Simulation summary

| compound | space group | functional | magnitude of the valence-band spin splitting [meV] | valence-band spin-splitting strength αv [eV Å] | SOC-induced conduction-band spin splitting [meV] | CB spin-splitting coefficient α [eV Å] |
|---|---|---|---|---|---|---|
| CsLiHfF6 | P-31c | r2SCAN + SOC | 0.00 | 0.00 | 0.00 | 0.00 |